Calculations on SnHfF$_6$ in Fm$\bar{3}$m, no. 225 with DFT-HSE06 yield an energy of formation of -3.36 eV per atom.
With DFT-HSE06, we obtain for Sc$_2$ZrRu$_3$Si$_3$ in Amm2, no. 38 an energy of formation of -1.10 eV per atom.
With DFT-r2SCAN, we obtain for HgZnS$_2$ in Pmn2$_1$, no. 31 an energy of formation of -0.60 eV per atom.
With DFT-PBEsol, we obtain for Ga$_2$Al$_2$N$_3$As in Pm, no. 6 an energy of formation of -0.61 eV per atom.
With BEEF-vdW, we obtain for HfZrTiSe$_6$ in P312, no. 149 an energy of formation of -1.24 eV per atom.
Calculations on HfCuGa$_5$ in P4/mmm, no. 123 with DFT-r2SCAN yield an energy of formation of -0.20 eV per atom.
With DFT-HSE06, we obtain for Mg$_4$Rh$_3$Ni in R$\bar{3}$m, no. 166 an energy of formation of -0.53 eV per atom.
Calculations on ZrZn$_2$Ga in I4/mmm, no. 139 with OFR2 yield an energy of formation of -0.23 eV per atom.
Calculations on YCu$_4$In in F$\bar{4}$3m, no. 216 with revTPSS (remark: doubtful: it includes the strain energy of another functional's geometry) yield an energy of formation of -0.30 eV per atom.
Calculations on LaAgAlSi$_2$ in I4mm, no. 107 with BLYP yield an energy of formation of -0.27 eV per atom.
Calculations on Rb$_2$Cu$_2$HfS$_4$ in C222, no. 21 with DFT-PBEsol yield an energy of formation of -1.10 eV per atom.
Calculations on Cd$_4$S$_3$Se in Pmm2, no. 25 with PET-MAD-S 1.6 (machine-learned potential) yield an energy of formation of -0.81 eV per atom.
With DFT-r2SCAN, we obtain for BaSrZr$_2$O$_6$ in Imm2, no. 44 an energy of formation of -3.59 eV per atom.
Calculations on Ba$_2$MgO$_2$I$_2$ in I4/mmm, no. 139 with SevenNet-0 (machine-learned potential) yield an energy of formation of -2.28 eV per atom.
Calculations on TiTaMoAl in F$\bar{4}$3m, no. 216 with RPA@r²SCAN yield an energy of formation of -0.24 eV per atom.
With DFT-HSE06, we obtain for CuMg$_2$GaS$_4$ in I$\bar{4}$, no. 82 an energy of formation of -1.14 eV per atom.
With PET-MAD-S 1.6 (machine-learned potential), we obtain for Zn$_6$SeS$_5$ in P31m, no. 157 an energy of formation of -0.99 eV per atom.
Calculations on PbReF$_6$ in R$\bar{3}$, no. 148 with BEEF-vdW (remark: doubtful: it includes the strain energy of another functional's geometry) yield an energy of formation of -2.27 eV per atom.
With rVV10, we obtain for Mo$_4$S$_5$Se$_3$ in Cm, no. 8 an energy of formation of -0.83 eV per atom.
With optB86b-vdW, we obtain for MoWSe2Te2 in P3m1 (remark: doubtful: it includes the strain energy of another functional's geometry) an energy of formation of -0.36 eV per atom.
Calculations on GaAlBN$_3$ in Imm2, no. 44 with DFT (LDA) (remark: doubtful: it includes the strain energy of another functional's geometry) yield an energy of formation of -1.07 eV per atom.
Calculations on TiIr2Au in P4/mmm with DFT-PBEsol yield an energy of formation of -0.47 eV per atom.
With TPSS, we obtain for LiLaAg$_2$ in R$\bar{3}$m, no. 166 an energy of formation of -0.17 eV per atom.
Calculations on Li$_4$Ge$_4$AsP$_3$ in R3m, no. 160 with DFT-PBEsol yield an energy of formation of -0.32 eV per atom.
With DFT-HSE06, we obtain for SrTe$_3$ in P4/mbm, no. 127 (remark: doubtful: the cell's symmetry or starting geometry may have kept it from a lower structure) an energy of formation of -0.87 eV per atom.
With DFT-r2SCAN, we obtain for NaTlSSe in I2$_1$2$_1$2$_1$, no. 24 an energy of formation of -0.70 eV per atom.
Calculations on In$_2$Al$_5$As$_6$Sb in R3m, no. 160 with DFT-PBEsol yield an energy of formation of -0.29 eV per atom.
With DFT-r2SCAN, we obtain for TaCoSi in F$\bar{4}$3m, no. 216 an energy of formation of -0.62 eV per atom.
Calculations on ZrTiGe$_2$Si$_2$ in C2, no. 5 with PET-OMAD-S (machine-learned potential) yield an energy of formation of -0.58 eV per atom.
With DFT-PBEsol, we obtain for BaCaCu in P4/nmm, no. 129 an energy of formation of 0.04 eV per atom.
Calculations on In$_2$SnSi$_3$O$_{11}$ in P1, no. 1 with SevenNet-l3i5+D3(BJ) (machine-learned potential) yield an energy of formation of -2.11 eV per atom.
Calculations on Sn2SeS3 in R-3m with MACE-MPA-0 (machine-learned potential) yield an energy of formation of -0.38 eV per atom.